Formula	System	Functional	Remark	Result
thermal ALD cycle RhF6/purge/HI/purge/H2/purge for Rh growth on Rh(111)	doses: 10 Pa for 2 s then 100 Pa for 10 s then 100 Pa for 10 s, with 5 s purges	a mean-field microkinetic model on r2SCAN+rVV10//rev-vdW-DF2 (worse than guessing on published processes)	this model missed its lab check; saturation is unsure, as dense layers rebuild the surface; the slab's lower magnetic state isn't used; self-limited growth; the outcome rests on a by-product's vapour pressure, which is very unsure	net Rh GPC at 200 °C 0.50 atoms/nm²
thermal ALD of RhSi on Si-terminated MnP-type RhSi(011) (axes b < a < c) from RhF6, then Si3H8	doses: 10 Pa for 2 s then 100 Pa for 10 s, with 5 s purges	a mean-field microkinetic model on RPBE//rev-vdW-DF2 (worse than guessing on published processes)	this model missed its lab check; some by-products' volatility is assumed; saturation is unsure, as dense layers rebuild the surface; no growth of RhSi; that may be false, as this functional puts deposition too far uphill	net Rh GPC at 100 °C 0.00 atoms/nm²; net Si GPC at 100 °C 0.00 atoms/nm²; net Rh GPC at 200 °C -0.0089 atoms/nm²; net Si GPC at 200 °C -0.0087 atoms/nm²